Simulation summary

interstitial O at the Σ3 (112)[1-10] symmetric tilt grain boundary in CsCl-type RuAl, 1.15 solute atoms per nm²
functional: PBEsol
remark: not checked against measurements
minimum E$_{seg}$ with respect to an equivalent bulk RuAl site (negative if bound): -0.58 eV